Calculated properties

non-crystalline In2O3, In atom (bonded to 6 O; 3.66 Å from the defect) at an O vacancy (charge +2; the missing O was bonded to 4 In; nearest metals In at 2.3 Å, In at 2.5 Å, In at 2.5 Å, In at 2.7 Å and In at 3.7 Å); DFT-r2SCAN (remark: such values missed their lab check, which had only other elements; a learned potential made the glass); quadrupole coupling C_Q of ¹¹⁵In: 161 MHz; field-gradient asymmetry η: 0.36
α-cristobalite SiO2(101) with a single-silanol density of 4.9 × 10^14 cm⁻², etch step (*O)2SiF2 + HF(g) + NH3(g) → (*O)SiF3 + *OH + NH3(g) (HF breaking the Si-O back bond, with NH3 as the proton's relay; once the site has reacted with 1 HF), 1.63 nm² supercell; HSE06-D3(BJ)//r2SCAN+rVV10 (remark: r2SCAN+rVV10 missed its lab check on barriers; a higher saddle may lie on the way); activation barrier (from the adsorbed state): 0.69 eV; transition-state energy (relative to the separated reactants): -0.90 eV; reverse barrier (from an intermediate): 0.49 eV; overall barrier (largest rise from any state to a later one, desorption included): 1.32 eV
polar orthorhombic (Pca21) ZrO2 with La on 3.12% of the cation sites and V on 3.12% of the cation sites, fully relaxed (zero stress), one Zr30LaVO64 SQS realization, single ferroelectric domain, Voigt axes 1 ∥ long lattice vector and 3 ∥ P counted from fluorite; DFT-PBEsol (remark: not checked against measurements); elastic constant C44: 74 GPa; elastic constant C55: 68 GPa; elastic constant C66: 102 GPa
NH2 on the hydrogen-terminated diamond (111) surface (one H per top-layer C atom), coverage 1.14 per nm², reacted: NH3 (with H from the surface, unbound); ωB97M-V//r2SCAN+rVV10 (remark: not checked against measurements; other products may be lower); reactive adsorption energy from the gas (negative if exothermic): -0.55 eV